Crystal & Symmetry & System & Theory & Remark & Result \\
\hline
hydroxylated (111) surface of bixbyite-type Y₂O₃ with a bridging OH coverage of 3.1 nm⁻² & - & C atom (in C2F3O2; bonded to 3 F and C) of the adsorbed product of the step OH* + CF3COOH → O2CCF3* + H2O, θ = 0.52 nm⁻² & r2SCAN ΔSCF on r2SCAN+rVV10 geometries & not checked against measurements; the product may have lower forms; less sure, as electrons probably drifted into a level that the hole pulls down & chemical shift ΔE_b of the carbon 1s binding energy relative to carbon bonded to 3 fluorine atoms and to carbon in CF₃COOH vapour -2.01 eV; C 1s BE shift due to final-state effects (ref. C bound to 3 F and C in CF₃COOH vapour) -1.46 eV \\
(0001) surface of β-Si₃N₄ with NH₂ and NH coverages of 6.0 and 6.0 nm⁻² & - & surface N atom (bonded to H and Si, and to Si of the adsorbate; accepting an H bond from N, donating an H bond to N; 0.1 Å above the adsorbate-free surface's top heavy atom) beside the adsorbed product of the step N-H* + SiH(NMe2)3 → N-Si(NMe2)3* + H2, θ = 0.67 nm⁻² & PBEsol ΔSCF on r2SCAN+rVV10 geometries & its lab check passed, but had no case like this; the product may have lower forms & N 1s BE (vs. E_vac of the adsorbate-free surface, one-point calibration to experiment) 401.32 eV; ΔBE(N 1s) vs. the substrate peak 0.77 eV \\
4H-SiC(0001), with one OH on each top Si atom & - & ordered monolayer of the aminosilane C15H35NOSi (O-H* + R-SiMe2(NMe2) → O-SiMe2R* + HNMe2, R = 11-hydroxyundecyl), 2.04 molecules per nm², 1 per cell & rev-vdW-DF2 & not checked against measurements; on the hexagonally stacked one of this polytype's two terraces; the reference surface relaxed to a lower form & monolayer formation energy per molecule from the uncoated substrate and the vapor (negative values favorable) -0.95 eV; monolayer formation energy per unit area from the uncoated surface and the gas (negative if favourable) -1.9 eV/nm² \\
α-cristobalite SiO2(101) with 4.9 single silanols per nm² & - & band of the wag of CH2 bonded to two C (mixed with the twist of CH2 bonded to two C; C-C stretch of CH2 bonded to two C; the lower in wavenumber of 2 such; one mode per cell) at the reacting site after the step Ru(chd)(CO)3 → Ru(chd)(CO)2* + CO (chd = 1,3-cyclohexadiene), 1.6 nm² cell & rev-vdW-DF2 & such values missed their lab check in r2SCAN+rVV10; the product may have lower forms & harmonic wavenumber 1237 cm-1 \\
formation of cyclo[CCHCHCHCH]* and H* from a chemisorbed Cp ligand on Ir(100) & - & - & rev-vdW-DF2 & - & breaking C-H bond distance at the TS 1.62 Å; absolute value of the transition-state imaginary frequency, frozen slab 920 cm-1; net atomic Bader charges summed over the adsorbate in the transition state -0.14 e; zero-point energy correction to the forward activation energy -0.17 eV \\
trigonal tantalum heminitride (Ta₂N) & P3̄1m & C bound to the N vacancy, lowest in energy of the symmetry-distinct N sites, C–Ta coordination number 6 & DFT (r2SCAN) & not checked against measurements; the lowest interstitial has a host atom off its site, which may take a high barrier to reach; in the undisturbed crystal it would dissolve less, bind to vacancies more strongly and perhaps move faster & binding energy E_b between the vacancy and the C interstitial (zero-point vibrations omitted, positive if binding is favourable) 2.24 eV; interstitial C–vacancy binding energy including zero-point energy (positive = attractive) 2.24 eV \\
gaseous CoH(cod) & - & name: (1,5-cyclooctadiene)hydridocobalt & binary-encounter-Bethe (BEB) theory on G0W0 levels//ωB97X-D3(BJ) & not checked against measurements; a ground state's spin is unsure & peak total electron-impact ionisation cross-section 25.6 Å²; energy of the electron-impact ionisation cross-section maximum 79 eV \\
regular Si-Si bond with added OH near the interface of nitrided SiO2 on Si(001) & - & 1.2 Å deep in Si, measured from interface 1 & HISS & one site in one model; a lower structure may be missing; its rebonding leaves an atom further out short of a bond; the defect moves or rebonds away from this site; not checked against measurements & OH-radical binding energy (bound if >0), q = 0 before and after binding 2.63 eV \\
amorphous Ga-Zn-O with Ga:Zn = 5:1 & - & Ga atom (bonded to 5 O at 1.88 to 2.03 Å), sample 8, generated by quenching, no defect introduced & r2SCAN with semicore states & such values missed their lab check; a learned potential made the glass & ⁷¹Ga QCC (C_Q) 8.3 MHz \\
amorphous In-Zn-O with In:Zn = 1:3 & - & O atom (bonded to 1 In and 3 Zn; 3.73 Å from the defect) at an O vacancy (charge +2; the missing O was bonded to 4 Zn; nearest metals Zn at 1.9 Å, Zn at 2.1 Å, Zn at 2.4 Å, Zn at 2.9 Å and Zn at 2.9 Å) & LAK on r2SCAN geometries & such values missed their lab check; a learned potential made the glass; the sign means little, as η is near 1 & ¹⁷O quadrupole coupling constant (C_Q) 2.39 MHz \\
c-boron monophosphide & - & lithium at the boron position (Li_B), best-case growth conditions for incorporation, μ_Li = -0.99 eV and μ_B = -0.73 eV with the elemental standard states as zero & r2SCAN with HSE06 band edges & not checked against measurements & E_form at the VBM (q = +1) 3.87 eV; E_form at the VBM (q = 0) 4.29 eV; E_form at the VBM (q = -1) 5.07 eV; E_form at the VBM (q = -2) 6.45 eV; ΔH_f (E_F = E_VBM + E_g/2) 4.09 eV \\
amorphous Ga2O3 & - & O atom (bonded to 3 Ga; 3.32 Å from the defect) at an O vacancy holding two H (charge 0; as two H on metals; the missing O was bonded to 3 Ga; nearest metals Ga at 1.8 Å, Ga at 1.9 Å, Ga at 2.0 Å, Ga at 2.8 Å and Ga at 3.2 Å) & DFT (r2SCAN) & such values missed their lab check; a learned potential made the glass & ¹⁷O quadrupole coupling constant (C_Q) 5.39 MHz; asymmetry parameter η of the electric field gradient tensor 0.16 \\
tetragonal BaTiO3 & P4mm & Sb on Ti's site & DD-RSH-CAM & the perfect host is probably unstable at 0 K; this method missed its lab check & (-/0) defect level below the bottom of the conduction band 0.24 eV \\
Ni3Si & Pm-3m & Al migration by the interstitial mechanism & optB86b-vdW on r2SCAN geometries & not checked against measurements; a lower, disordered structure isn't counted & activation energy for migration within the (100) plane 0.99 eV; E_m (3D) 1.17 eV; dissolution energy of Al at the rate-limiting saddle point (reference: bulk aluminum) 3.63 eV \\
cubic ruthenium monoaluminide (RuAl) & Pm3̄m & randomly distributed Mg_Ru substitutional defects, 11.8 defects per 100 lattice sites, i.e. 24% of the Ru sublattice, static lattice, directionally averaged & LDA + Kubo-Greenwood on PBEsol geometries & - & residual resistivity ρ_0 112 uOhm cm; ρ_res/c (c = defect concentration) 9.5 μΩ cm per % of sites \\
orthorhombic hafnium monosilicide (HfSi) & Pnma & complex formed by nitrogen in an interstitial position and a hafnium monovacancy (Nᵢ–V_Hf) & DFT (r2SCAN) & - & relaxation volume V_rel calculated with a supercell of 192 lattice sites -1.4 Å³; minimum interatomic distance between the defect atom and Si 1.93 Å; N–vacancy-centre distance 1.72 Å; net atomic charge of the N defect atom from Bader analysis -2.02 e \\
gaseous Cu2(C6H6F9O3P)4(O2CCF3)2 in the saturated vapor over solid Cu2(C6H6F9O3P)4(O2CCF3)2 (C6H6F9O3P has SMILES FC(F)(F)COP(OCC(F)(F)F)OCC(F)(F)F) & - & molecular crystal in P21/c with Z = 2 in the primitive cell, ordered approximant of a disordered structure & r2SCAN-D4//rev-vdW-DF2 & the same calculation in rev-vdW-DF2 missed its lab check on differences between like compounds; melting and decomposition are ignored; this method overstates metal-organics' vapor pressures, on average over tenfold; a very soft mode may overstate the entropy and pressure & equilibrium mole fraction at the temperature corresponding to a vapor pressure of 1 mmHg 0.16 \\
the reaction SiHF* → SiH* + F* on Si-terminated ZrSi2(021) (axes c < a < b) & - & - & harmonic transition-state theory on rev-vdW-DF2 & this method missed its lab check on barriers; the barrier may be too low, as DFT didn't follow the whole path & log10 of the rate constant of the forward reaction in s⁻¹ at 200 °C 7.4; log10 of the rate constant of the forward reaction in s⁻¹ at 300 °C 8.3; log10 of the rate constant of the forward reaction in s⁻¹ at 400 °C 8.9; log₁₀(k_−1/s⁻¹), reverse step, per site with θ = 1 for each reacting adsorbate, T = 300 °C 5.1 \\
antipolar orthorhombic (Pbca) HfO2 with Sc on 6.25% of the cation sites and V on 6.25% of the cation sites & - & stress-free, one quasi-random Hf28Sc2V2O64 cell & DFT (LDA) & not checked against measurements & relative energy (polar Pca2_1 phase = 0) -12.8 meV per formula unit \\
O-dosed clean W(110), 14.2 O atoms/nm² & - & one impact of a neutral 25 eV Ar atom, normal incidence, aimed 0.1 Å from the highest W atom, on a line passing 1.59 Å from O 1.2 Å above the top and 1.61 Å from O 1.2 Å above the top, slab at 0 K, at the moment of greatest force on the projectile & PBEsol on r2SCAN geometries & not checked against measurements; one trajectory, not a mean & E_pot relative to the resting slab plus the isolated projectile 18.04 eV \\
rutile (titania) & - & rhenium at the titanium position (Re_Ti), charge 0, spin 3/2, about D2h symmetry, nucleus: Ti with 6 O at 1.93 to 1.99 Å, 3.57 Å from the atom with the most spin, mean of 4 alike & PBEsol on HSE06 geometries & hardly checked against measurements for such a metal; much of the isotropic part may be the PAW potential's error; the orbital term is left out, and may be large & isotropic hyperfine parameter a for ⁴⁷Ti -0.93 MHz \\
tetragonal (P42/nmc) Hf0.5Zr0.5O2 with La on 12.5% of the cation sites and F on 6.25% of the anion sites & - & stress-free, one quasi-random Hf14Zr14La4O60F4 cell & r2SCAN+rVV10 & this method missed its lab check; the tetragonal cell is distorted, and is tetragonal only on average & ⟨ε^S⟩, static relative permittivity 30.2; lowest eigenvalue of the clamped static dielectric tensor 24.9; intermediate principal value of the clamped static dielectric tensor 31.4; greatest principal value of the static relative permittivity tensor at zero strain change 34.1 \\
cubic cobalt metal (Co) & Fm3̄m & surface step with line direction [011] on the (100) plane, obtained from the unreconstructed stepped (11 1̄ 1) surface with single-layer steps and 13.5 Å terraces & DFT-PBEsol & such dipoles came out smaller than the few measured ones & electric dipole moment of one repeat length of step (positive for work function change ΔΦ < 0) 0.096 D \\
Si₂Cl₆ on δ-Ni₂Si(100) in the b < a < c setting, Ni-terminated, precovered with Si (13.4 nm⁻²) & - & supercell area of 1.05 nm² & rev-vdW-DF2 & - & longest intra-adsorbate Cl-Si bond length 2.06 Å; intramolecular Si–Si bond length of the adsorbed species 2.36 Å \\
Be-Ti co-doped wurtzite AlN with 16.7% Be and 16.7% Ti on the cation sites & - & fully relaxed, one Al₃₂Be₈Ti₈N₄₈ SQS, lowest unconstrained polarization switching pathway found for 48 f.u. & DFT (LDA) & not checked against measurements & energy barrier for polarization reversal 63.2 meV per formula unit \\
the aqueous oxidation of the Si-H bond of Si(SiH3)F2-H (a cluster model of silicon) by H2SO5 & - & 3 further explicit waters, etchant at 1 mol/L, its parts already together, multistep oxidation & B3LYP-D4/C-PCM & this method missed its lab check & free energy rise between the two structures that determine the ωB97M-V barrier (25 °C) 80.3 kJ mol⁻¹ \\
Zr(OH)₃–OZr(OH)₃ + H2O (aqueous Zr–O cleavage, ZrO₂ cluster model) & - & hydrolysis in pure water, 3 additional explicit water molecules & ωB97M-V/C-PCM//B3LYP-D4 & this method missed its lab check; the metal has fewer neighbors than in many solids, so may react far more easily than its film; the metal may hold too few waters; ωB97M-V's barriers on metals are below measured ones; forms with a further bridge, which can be much lower, were left out & activation free energy at 25 °C (largest rise from the reactants or any earlier minimum) 58.6 kJ mol⁻¹; log10 of the reaction rate per bond in 1/s from the Eyring equation for pure water at 25 °C 2.5 \\
indium(III) phosphide (InP) & - & complex formed by nitrogen at the phosphorus position and hydrogen in an interstitial position (N_P–Hᵢ), charge +1, C3v symmetry, local vibrational mode: the highest of 4, mainly a stretch of N-H & RPBE at r2SCAN's lattice & - & ω_harm (64-site cell, 1 k-point) 3286 cm-1 \\
Al-vacancy defect near the interface of pseudomorphically strained Al₀.₅Ga₀.₅N on GaN(0001) & - & in Al₀.₅Ga₀.₅N, 3.5 Å from interface 2 (GaN (0001̄), N face, against Al₀.₅Ga₀.₅N), 4 N neighbours & DFT (r2SCAN) & one site in one model; the defect moves or rebonds away from this site; not converged with the cell's size; the same calculation in HSE06 missed its lab check & effective Hubbard correlation energy U of the defect at charge +3 0.93 eV \\
amorphous mixed oxide of indium, gallium and zinc in the atomic proportions 2:1:3 & - & In atom (bonded to 5 O; to 6 O without the defect; 2.56 Å from the defect) at an O vacancy (charge 0; the missing O was bonded to 2 In and 1 Zn; nearest metals In at 2.0 Å, Zn at 2.3 Å, In at 2.6 Å, Zn at 2.6 Å and In at 3.0 Å) & HSE06 on r2SCAN geometries & such values missed their lab check, which had only other elements; a learned potential made the glass; it may ionize in a larger cell & indium-115 quadrupolar coupling C_Q 284 MHz \\
orthorhombic ordered Mg₀.₅Zn₀.₅O & Pmc2₁ & tungsten in an interstitial position (Wᵢ), alloy with ordered site occupancies & DD-RSH-CAM & this charge state isn't settled & W–O nearest-neighbour bond length for charge +6 1.87 Å; W–O nearest-neighbour bond length for charge +5 1.88 Å; W–O nearest-neighbour bond length for charge +4 1.83 Å; W–O nearest-neighbour bond length for charge +3 1.84 Å; W–O nearest-neighbour bond length for charge +2 2.08 Å; W–O nearest-neighbour bond length for charge +1 1.76 Å \\
O interstitial near the amorphous HfO₂/amorphous Al₂O₃ interface & - & 3.2 Å from interface 2 inside amorphous HfO₂, coordinated by 1 Al + 1 Hf + 1 O in the +2 charge state and by 1 Al + 2 Hf in the -2 state & hybrid DFT (HSE06) & one site in one model; the glass itself may hold the carrier; includes a wider rearrangement of the stack; not converged with the cell's size; its depth differs with its charge; this method missed its lab check; includes rebonding & charge transition level above the a-HfO₂ VBM for +2 → +1, at the fixed geometry of the initial charge state 5.21 eV; reorganization energy in the final charge state, q = +2 → +1 4.61 eV; ΔQ (+2/+1) 34.7 amu^½ Å \\